trigonal Mg3Nb6O11 (P-3m1), Mg-site Cr (CrMg) (6-fold site), 1 in 6 | vdW-DF2 | largest spin moment on one atom 2.434 μB
monoclinic Ca2O8Ru3 (C2/m), (110) surface plane, 5.0 Å film | HSE06 | largest spin moment on one atom 1.333 μB
NaFeGe2O6 (C2/c), (001) surface, 10.5 Å film | HSE06 (remark: not the ground state) | largest spin moment on one atom 4.098 μB
UOS (P4/nmm), (100) surface, 5.6 Å film | r²SCAN | largest spin moment on one atom 2.142 μB
triclinic Cu3Nb2O8 (P-1), Nb-site Ba (BaNb), 1 in 4 | r²SCAN (remark: not the ground state) | largest spin moment on one atom 0.710 μB
cubic CrCs2F6 (Fm-3m), (110) surface plane, 6.3 Å film | BLYP | largest spin moment on one atom 1.828 μB
rhombohedral MgMn2O6Sn (R3) | PBEsol+U | largest spin moment on one atom 4.428 μB
rhombohedral Cl6LiTiTl2 (R-3) | HSE06 | largest spin moment on one atom 0.878 μB
rhombohedral Sb2Se2Te (R-3m), Sb-site Ni (NiSb), 1 in 26 | RS-DDH | largest spin moment on one atom 1.375 μB
LiNbO3-type LiO3U | r²SCAN | largest spin moment on one atom 1.095 μB
BaOsF6 (R-3), (11-20) surface, 11.2 Å film | HSE06 | largest spin moment on one atom 1.231 μB
Cu2FeSnS4 (I-42m) | HSE03 (remark: not the ground state) | largest spin moment on one atom 3.374 μB
monoclinic Li2MnO6Te (C2), (100) surface plane, 9.5 Å film | r²SCAN | largest spin moment on one atom 2.610 μB
monoclinic IrK2O4 (C2/m) | SOGGA11 (remark: doubtful: differences from other cells or methods may come from unequal k-meshes, smearings or other settings) | largest spin moment on one atom 0.429 μB
rhombohedral CCrNNb (R3m) | HSE03 | largest spin moment on one atom 2.409 μB
monoclinic MnO4Ti (P2/c) | r2SCAN+rVV10 (remark: not the ground state) | largest spin moment on one atom 2.591 μB